First-principles data

Crystal	Space group	Case	Theory	Remark	Result
CsSrSb2As2	Pm	-	DFT (PBEsol)	-	lowest optical-branch frequency at the BZ center (negative for an imaginary mode) 32.54 cm⁻¹
Al5PBi2Sb2	R3m	-	PET-OMat-S (machine-learned potential)	-	lowest optical-branch frequency at the BZ center (negative for an imaginary mode) 29.74 cm⁻¹
SrAuAs	P63/mmc	-	DFT-LDA	doubtful: differences from other cells or methods may come from unequal k-meshes, smearings or other settings	lowest optical-branch frequency at the BZ center (negative for an imaginary mode) 45.50 cm⁻¹
TiNbPtAl5	Pmm2	-	PET-OMat-S (machine-learned potential)	-	lowest optical-branch frequency at the BZ center (negative for an imaginary mode) 93.05 cm⁻¹
HfNb3C4	Pm-3m	-	DFT (PBEsol)	-	lowest optical-branch frequency at the BZ center (negative for an imaginary mode) 185.1 cm⁻¹; electron-phonon coupling constant λ 0.718; electron mean free path at 300 K 4.733 nm
NaLiTa2S4	P-3m1	-0.5% biaxial strain in the (0001) plane	PET-OMAD-S (machine-learned potential)	-	lowest optical-branch frequency at the BZ center (negative for an imaginary mode) 43.25 cm⁻¹
YZnAsO	P4/nmm	-	r2SCAN meta-GGA	-	lowest optical-branch frequency at the BZ center (negative for an imaginary mode) 52.25 cm⁻¹; mean κ_lat (T = 300 K) 5.437 W m⁻¹ K⁻¹; lattice thermal conductivity perpendicular to the c axis at 300 K 6.640 W m⁻¹ K⁻¹; mean phonon thermal conductivity κph at 300 K, excluding phonon-isotope scattering 5.469 W m⁻¹ K⁻¹
LuRu2	Fd-3m	-	DFT (PBEsol)	-	lowest optical-branch frequency at the BZ center (negative for an imaginary mode) 46.07 cm⁻¹
MgCd2Te3	Cmc21	-	CAM-B3LYP	-	lowest optical-branch frequency at the BZ center (negative for an imaginary mode) 37.16 cm⁻¹
LuCuSi	P63/mmc	-	HSE06 hybrid DFT	-	lowest optical-branch frequency at the BZ center (negative for an imaginary mode) -53.58 cm⁻¹
Li2HgSnSeTe3	Cm	+0.8% uniaxial strain along [010]	DFT (PBEsol)	-	lowest optical-branch frequency at the BZ center (negative for an imaginary mode) 30.64 cm⁻¹
YPt2Pd	P4/mmm	-	r2SCAN meta-GGA	-	lowest optical-branch frequency at the BZ center (negative for an imaginary mode) 113.5 cm⁻¹; phonon-limited basal-plane resistivity at 300 K 12.28 uOhm cm; phonon-limited electrical resistivity ρc at 300 K 15.30 uOhm cm; electron-phonon coupling constant λ 0.254; electron mean free path at 300 K 12.61 nm
HgCd3Se4	P-43m	-	DFT (PBEsol)	-	lowest optical-branch frequency at the BZ center (negative for an imaginary mode) 27.73 cm⁻¹
Ge3Si	Pmma	+3% biaxial strain in the (010) plane	PET-MAD-S 1.6 (machine-learned potential)	-	lowest optical-branch frequency at the BZ center (negative for an imaginary mode) 70.46 cm⁻¹
Ta2CrFe	P4/mmm	-	r2SCAN meta-GGA	-	lowest optical-branch frequency at the BZ center (negative for an imaginary mode) 97.87 cm⁻¹
Ge3Si2C	P3m1	-	DFT-LDA	-	lowest optical-branch frequency at the BZ center (negative for an imaginary mode) 73.67 cm⁻¹
MgHg2Te3	Imm2	-	PBEsol+D3(BJ)	-	lowest optical-branch frequency at the BZ center (negative for an imaginary mode) 19.49 cm⁻¹
CrCoNi2	P4/mmm	-	DFT (PBEsol)	doubtful	lowest optical-branch frequency at the BZ center (negative for an imaginary mode) 196.6 cm⁻¹
chalcopyrite zinc tin antimonide	-	+0.75% biaxial strain in the (110) plane	DFT (PBEsol)	-	lowest optical-branch frequency at the BZ center (negative for an imaginary mode) 44.33 cm⁻¹
Cu2SiO3	Cmc21	+1.6% biaxial strain in the (100) plane	PET-MAD-S 1.6+D3(BJ) (machine-learned potential)	-	lowest optical-branch frequency at the BZ center (negative for an imaginary mode) 57.30 cm⁻¹
Ti3Mo2	R-3m	-	SevenNet-0 (machine-learned potential)	-	lowest optical-branch frequency at the BZ center (negative for an imaginary mode) 81.72 cm⁻¹
CaLaAuCu	Amm2	-	r2SCAN meta-GGA	-	lowest optical-branch frequency at the BZ center (negative for an imaginary mode) 79.22 cm⁻¹
SrIrRhO6	P312	-	MACE-MPA-0 (machine-learned potential)	-	lowest optical-branch frequency at the BZ center (negative for an imaginary mode) 93.68 cm⁻¹
Ti2PdNi3Al2	P-4m2	+4.5% shear strain between [001] and [100]	PET-OMat-S (machine-learned potential)	-	lowest optical-branch frequency at the BZ center (negative for an imaginary mode) 74.11 cm⁻¹
AgCNS	C2/c	at 4 GPa	r2SCAN meta-GGA	-	lowest optical-branch frequency at the BZ center (negative for an imaginary mode) 30.55 cm⁻¹; mean high-frequency relative permittivity 5.014; direction-averaged n(0) 2.239
PdTeSe	P21/c	+1.6% uniaxial strain along [010]	r²SCAN+rVV10	-	lowest optical-branch frequency at the BZ center (negative for an imaginary mode) 46.94 cm⁻¹
RhPSe	P213	-	DFT (PBEsol)	-	lowest optical-branch frequency at the BZ center (negative for an imaginary mode) 141.1 cm⁻¹
Y2SnSe	R-3m	-	r2SCAN meta-GGA	-	lowest optical-branch frequency at the BZ center (negative for an imaginary mode) 119.0 cm⁻¹
TaNi5Al4	P4/mmm	-	HSEsol	-	lowest optical-branch frequency at the BZ center (negative for an imaginary mode) 80.30 cm⁻¹
CsRbGeBr4	I4mm	+2% biaxial strain in the (110) plane	r2SCAN meta-GGA	-	lowest optical-branch frequency at the BZ center (negative for an imaginary mode) -76.87 cm⁻¹; mean high-frequency relative permittivity 4.463; direction-averaged n(0) 2.113
CdAsP	P3m1	-	DFT (PBEsol)	-	lowest optical-branch frequency at the BZ center (negative for an imaginary mode) 94.71 cm⁻¹
CuAuO2	R-3m	-	r2SCAN meta-GGA	-	lowest optical-branch frequency at the BZ center (negative for an imaginary mode) -38.79 cm⁻¹